DFT results

## GaInAsN (P3m1)
DFT-PBEsol results
elastic constant C44: 26.71 GPa
VRH Poisson's ratio: 0.337
empirically estimated Vickers hardness: 4.527 GPa
polycrystalline longitudinal sound velocity: 4.500 km/s
speed of sound (shear waves, polycrystal): 2.232 km/s
Θ_D (elastic): 280.2 K

## InLaPt2Al2 (P-3m1)
SevenNet-l3i5 (machine-learned potential) results
elastic constant C44: 21.46 GPa
VRH Poisson's ratio: 0.389
polycrystalline longitudinal sound velocity: 3.726 km/s
speed of sound (shear waves, polycrystal): 1.587 km/s
Θ_D (elastic): 195.8 K

## In2MnZnF6 (Fm-3m)
LDA+U results
elastic constant C44: 17.63 GPa
VRH Poisson's ratio: 0.374
polycrystalline longitudinal sound velocity: 4.678 km/s
speed of sound (shear waves, polycrystal): 2.098 km/s
Θ_D (elastic): 294.2 K

## Ru4RhAg (P-6m2)
PET-MAD-S 1.6 (machine-learned potential) results
elastic constant C44: 73.09 GPa
VRH Poisson's ratio: 0.290
polycrystalline longitudinal sound velocity: 5.572 km/s
speed of sound (shear waves, polycrystal): 3.030 km/s
Θ_D (elastic): 416.2 K

## CdIn2SiO6 (R-3)
SevenNet-l3i5 (machine-learned potential) results
elastic constant C44: 49.34 GPa
VRH Poisson's ratio: 0.302
polycrystalline longitudinal sound velocity: 5.923 km/s
speed of sound (shear waves, polycrystal): 3.152 km/s
Θ_D (elastic): 460.3 K

## Sr3SSe2 (P-3m1)
MACE-MPA-0+D3(BJ) (machine-learned potential) results
elastic constant C44: 40.29 GPa
VRH Poisson's ratio: 0.231
polycrystalline longitudinal sound velocity: 4.569 km/s
speed of sound (shear waves, polycrystal): 2.703 km/s
Θ_D (elastic): 290.2 K

## Mg2YIr2 (I4/mmm)
MACE-MPA-0 (machine-learned potential) results
elastic constant C44: 7.60 GPa
VRH Poisson's ratio: 0.408

## LaHBrI (R3m)
PET-MAD-S 1.6+D3(BJ) (machine-learned potential) results
elastic constant C44: 5.90 GPa
VRH Poisson's ratio: 0.246

## IrCuGa4 (P4/mmm)
PET-OMAD-S (machine-learned potential) results
elastic constant C44: 28.97 GPa
VRH Poisson's ratio: 0.387
polycrystalline longitudinal sound velocity: 3.984 km/s
speed of sound (shear waves, polycrystal): 1.712 km/s
Θ_D (elastic): 226.9 K

## LaGaAl3 (I4mm)
PET-MAD-S 1.6 (machine-learned potential) results
elastic constant C44: 40.70 GPa
VRH Poisson's ratio: 0.286
polycrystalline longitudinal sound velocity: 5.252 km/s
speed of sound (shear waves, polycrystal): 2.876 km/s
Θ_D (elastic): 349.1 K

## NaVCl6 (R-3)
PET-OMAD-S (machine-learned potential) results
elastic constant C44: 6.17 GPa
VRH Poisson's ratio: 0.286
polycrystalline longitudinal sound velocity: 2.154 km/s
speed of sound (shear waves, polycrystal): 1.179 km/s
Θ_D (elastic): 133.3 K

## LiMg2NTe (P4/mmm)
PET-OMAD-S (machine-learned potential) results
elastic constant C44: 55.49 GPa
VRH Poisson's ratio: 0.199
polycrystalline longitudinal sound velocity: 5.826 km/s
speed of sound (shear waves, polycrystal): 3.571 km/s
Θ_D (elastic): 468.3 K

## Hf4RhIn (P4/mmm)
PET-OMAD-S (machine-learned potential) results
elastic constant C44: 76.06 GPa
VRH Poisson's ratio: 0.331
polycrystalline longitudinal sound velocity: 3.664 km/s
speed of sound (shear waves, polycrystal): 1.843 km/s
Θ_D (elastic): 226.8 K

## Au2AgIn2Sn (P-4m2)
PET-OMat-S (machine-learned potential) results
elastic constant C44: 5.51 GPa
VRH Poisson's ratio: 0.439
polycrystalline longitudinal sound velocity: 2.692 km/s
speed of sound (shear waves, polycrystal): 0.887 km/s
Θ_D (elastic): 104.4 K

## PdCuMg2 (P4/mmm)
PET-OMAD-S (machine-learned potential) results
elastic constant C44: 60.57 GPa
VRH Poisson's ratio: 0.340
polycrystalline longitudinal sound velocity: 4.594 km/s
speed of sound (shear waves, polycrystal): 2.262 km/s
Θ_D (elastic): 303.9 K

## Nb3Co2Ga3 (P-62m)
PET-OMat-S (machine-learned potential) results
elastic constant C44: 79.59 GPa
VRH Poisson's ratio: 0.353
polycrystalline longitudinal sound velocity: 5.230 km/s
speed of sound (shear waves, polycrystal): 2.491 km/s
Θ_D (elastic): 335.0 K